Calculated properties

With mBEEF, we obtain for a (11-20) slab of rhombohedral BaMgPdAl in R3m, no. 160 (4.5 Å thin film) (remark: doubtful: it includes the strain energy of another functional's geometry) a surface energy of 0.7 J/m^2.
With DFT (PBEsol), we obtain for a (100) slab of tetragonal ordered Mg0.8Zn0.2Se in I-4m2, no. 119 (4.1 Å thin film) a surface energy of 0.4 J/m^2.